Computed values

Q: What does r2SCAN+rVV10 give for cubic CuZr$_2$Te$_4$ (Fd-3m) (remark: metallic, and in good metals electrons carry most of the heat)?
A: The bulk over shear modulus is 3.13, the longitudinal sound speed is 3.86 km/s, the transverse sound speed is 1.83 km/s, the mean sound speed is 2.06 km/s, the Debye temperature is 201 K and the minimum lattice thermal conductivity is 0.45 W/(m K).